{"compound": "diffusion of Sn along the fcc Rh Σ5 (310)[001] symmetric tilt GB", "method": "r2SCAN meta-GGA", "remark": "this method missed its lab check; may depend on the cell's width", "migration barrier of the Sn interstitial or interstitialcy (along [1-30]) [eV]": 0.93}